Calculated properties

| Crystal | Symmetry | Case | Method | Remark | Result |
|---|---|---|---|---|---|
| Ge2 N2 O1 | Cmc21, No. 36 | +3% [010] uniaxial strain, lateral dimensions fixed | MACE-MPA-0 (machine-learned potential) | - | energy relative to the unstrained structure 4.853 meV atom⁻¹; tension-positive uniaxial stress 3.736 GPa |
| Bi4 Ge1 Te7 | P-3m1, No. 164 | -3% biaxial strain parallel to (0001), zero out-of-plane strain | rVV10 | - | energy relative to the unstrained structure 18.71 meV atom⁻¹; average in-plane stress (σxx + σyy)/2 (tensile > 0) -3.072 GPa |
| ZnO | R3m | +4.5% uniaxial strain along [0001], other dimensions held | PBEsol | - | energy relative to the unstrained structure 14.33 meV atom⁻¹; tension-positive uniaxial stress 9.855 GPa |
| ilmenite-type NaNbO3 | R-3 | +1% biaxial strain in the (0001) plane | vdW-DF2 | - | energy relative to the unstrained structure 1.976 meV atom⁻¹; average in-plane stress (σxx + σyy)/2 (tensile > 0) 2.487 GPa |
| Cd1 In4 P4 Se1 | R3m, No. 160 | under +1.2% shear between [1-100] and [11-20] | r2SCAN | - | energy relative to the unstrained structure 0.398 meV atom⁻¹; τ 0.404 GPa |
| F1 Na3 Te1 | Pm-3m, No. 221 | -2.4% biaxial strain parallel to (001), zero out-of-plane strain | r2SCAN | - | energy relative to the unstrained structure 6.496 meV atom⁻¹; average in-plane stress (σxx + σyy)/2 (tensile > 0) -2.274 GPa |
| Se3 W1 | Pm-3m, No. 221 | +2.4% biaxial strain parallel to (001), zero out-of-plane strain | PET-OMAD-S (machine-learned potential) | - | energy relative to the unstrained structure 21.00 meV atom⁻¹; average in-plane stress (σxx + σyy)/2 (tensile > 0) 4.455 GPa |
| MgZn7O8 | P3m1 | -1.5% biaxial strain in the (0001) plane | MACE-MPA-0 (machine-learned potential) | - | energy relative to the unstrained structure 3.797 meV atom⁻¹; average in-plane stress (σxx + σyy)/2 (tensile > 0) -3.329 GPa |
| FePtNi10 | C2/m | -0.8% uniaxial strain along [010] | SevenNet-0 (machine-learned potential) | - | energy relative to the unstrained structure 0.234 meV atom⁻¹; tension-positive uniaxial stress -0.817 GPa |
| NaNiO2 | P21/c | +3% shear strain between [100] and [010] | PET-OMat-S (machine-learned potential) | - | energy relative to the unstrained structure 1.568 meV atom⁻¹; τ 1.631 GPa |
| beta-TeO3 | - | ε_biax = +2.4% in the (0001) plane | PET-OMat-S (machine-learned potential) | - | energy relative to the unstrained structure 5.656 meV atom⁻¹; average in-plane stress (σxx + σyy)/2 (tensile > 0) 3.054 GPa |
| Al3 In1 N4 | Pm, No. 6 | ε_biax = +2% in the (010) plane | r2SCAN | - | energy relative to the unstrained structure 11.04 meV atom⁻¹; average in-plane stress (σxx + σyy)/2 (tensile > 0) 7.689 GPa |
| KInC2O6 | R-3 | +1.6% biaxial strain in the (0001) plane | r2SCAN | - | energy relative to the unstrained structure 2.370 meV atom⁻¹; average in-plane stress (σxx + σyy)/2 (tensile > 0) 1.803 GPa |
| Ge2 La1 Pd1 Si1 | I4mm, No. 107 | ε_biax = +2% in the (100) plane | HISS | doubtful | energy relative to the unstrained structure 8.477 meV atom⁻¹ |
| Au5 Pt1 | Cmmm, No. 65 | -3.6% biaxial strain parallel to (100), zero out-of-plane strain | SevenNet-l3i5 (machine-learned potential) | - | energy relative to the unstrained structure 52.23 meV atom⁻¹; average in-plane stress (σxx + σyy)/2 (tensile > 0) -14.72 GPa |
| Bi4 O7 | P-1, No. 2 | ε_biax = -3% in the (100) plane | SevenNet-l3i5 (machine-learned potential) | - | energy relative to the unstrained structure 15.14 meV atom⁻¹; average in-plane stress (σxx + σyy)/2 (tensile > 0) -5.286 GPa |
| Li3SbS4 | P-43m | +1% biaxial strain in the (001) plane, other dimensions held | r²SCAN+SOC | - | energy relative to the unstrained structure 0.914 meV atom⁻¹; average in-plane stress (σxx + σyy)/2 (tensile > 0) 0.663 GPa |
| O3-NaCoO2 | R-3m | +1% biaxial strain in the (0001) plane | PBEsol | - | energy relative to the unstrained structure 2.023 meV atom⁻¹ |
| Ge2 Pb1 Si8 Sn1 | P1, No. 1 | +2.4% biaxial strain parallel to (010), zero out-of-plane strain | PBEsol | - | energy relative to the unstrained structure 14.25 meV atom⁻¹; average in-plane stress (σxx + σyy)/2 (tensile > 0) 3.965 GPa |
| As1 B1 Ga1 N1 | P-6m2, No. 187 | ε_biax = +1% in the (0001) plane | rev-vdW-DF2 | - | energy relative to the unstrained structure 4.508 meV atom⁻¹; average in-plane stress (σxx + σyy)/2 (tensile > 0) 4.708 GPa |
| Cu6 S4 Se4 Sn1 W1 | Imm2, No. 44 | ε_biax = +0.8% in the (010) plane | r²SCAN+SOC | - | energy relative to the unstrained structure 0.829 meV atom⁻¹; average in-plane stress (σxx + σyy)/2 (tensile > 0) 0.784 GPa |
| Cd1 F2 I2 Rb2 | I4/mmm, No. 139 | ε_biax = -1.5% in the (001) plane | SOGGA | - | energy relative to the unstrained structure 3.018 meV atom⁻¹; average in-plane stress (σxx + σyy)/2 (tensile > 0) -1.072 GPa |
| Bi2 O7 Te2 | C2/m, No. 12 | [100] axis strained uniaxially by -1% | PET-MAD-S 1.6+D3(BJ) (machine-learned potential) | - | energy relative to the unstrained structure 0.602 meV atom⁻¹; tension-positive uniaxial stress -1.180 GPa |
| TaMoVCrC2 | P4mm | +2% uniaxial strain along [110], other dimensions held | PET-OMat-S (machine-learned potential) | - | energy relative to the unstrained structure 7.304 meV atom⁻¹; tension-positive uniaxial stress 9.691 GPa |
| Ra1 S1 Sr1 Te1 | R3m, No. 160 | [0001] axis strained uniaxially by +2% | r²SCAN+rVV10 | - | energy relative to the unstrained structure 1.996 meV atom⁻¹; tension-positive uniaxial stress 0.913 GPa |
| Al1 As2 Ga4 P3 | R3m, No. 160 | ε_biax = -1.5% in the (10-10) plane | GFN1-xTB (tight binding) | - | energy relative to the unstrained structure 4.101 meV atom⁻¹; average in-plane stress (σxx + σyy)/2 (tensile > 0) -1.979 GPa |
| cinnabar-type HgTe | - | ε_biax = -2% in the (11-20) plane | PET-OMAD-S (machine-learned potential) | - | energy relative to the unstrained structure 4.323 meV atom⁻¹; average in-plane stress (σxx + σyy)/2 (tensile > 0) -1.148 GPa |
| Al7 As2 Sb5 | R3m, No. 160 | [11-20] axis strained uniaxially by -1% | PBEsol | - | energy relative to the unstrained structure 0.714 meV atom⁻¹; tension-positive uniaxial stress -0.841 GPa |
| Bi4SOSe2Cl4 | Cm | +4.5% uniaxial strain along [001] | PET-OMat-S+D3(BJ) (machine-learned potential) | - | energy relative to the unstrained structure 2.279 meV atom⁻¹; tension-positive uniaxial stress 0.433 GPa |
| Cr2AlB | P63/mmc | -0.8% uniaxial strain along [11-20] | SevenNet-0 (machine-learned potential) | - | energy relative to the unstrained structure 0.273 meV atom⁻¹; tension-positive uniaxial stress -1.026 GPa |
| Li2 O1 | Fm-3m, No. 225 | ε_biax = +2.4% in the (110) plane | rigid-ion Morse (force field) | - | energy relative to the unstrained structure 6.282 meV atom⁻¹; average in-plane stress (σxx + σyy)/2 (tensile > 0) 4.946 GPa |
| Bi2 O2 Se1 | I4/mmm, No. 139 | [100] axis strained uniaxially by +0.5% | r²SCAN+D3(BJ) | - | energy relative to the unstrained structure 0.181 meV atom⁻¹; tension-positive uniaxial stress 0.641 GPa |